Computed values

compound; system; method; remark; removal energy (at the easiest site found, with any ligands taken from the surface) [eV]
rearranged configuration of a-Al2O3 with surface OH after HF adsorption at 5.4 molecules/nm²; removal of one surface atom as AlF3(g), cell area 1.11 nm²; HSE06//r2SCAN+rVV10; "not checked against measurements; a rebuilt layer, which a real surface needn't reach; an upper bound; one patch of a glass that a learned potential made"; 3.18
Cl adsorbed on clean Cu(111), coverage 4.6 nm⁻²; removal of one surface atom as CuCl(g), cell area 0.66 nm²; r2SCAN+rVV10; "not checked against measurements; an upper bound"; 4.59